DFT results

* Mg$_2$Ag$_7$In$_2$ (Imm2): r2SCAN field gradient Vzz (In) 8.27 ×10²¹ V/m², field gradient's asymmetry (In) 0.43, quadrupole coupling size (In) 154 MHz, highest NQR line (In) 25.3 MHz